According to rev-vdW-DF2, the band of the twist of CH2 bonded to C and Si (mixed with the rock of CH3 bonded to C; the higher in wavenumber of 2 such; one mode per cell) at the reacting site after the step Si-H* + Si(nPr)Cl3 → Si-Si(nPr)Cl2* + HCl on Si(100)-(2×1), with one H on each dimer atom (1.2 nm² cell) (remark: the product may have lower forms) has a vibrational frequency in the harmonic approximation of 1190 1/cm.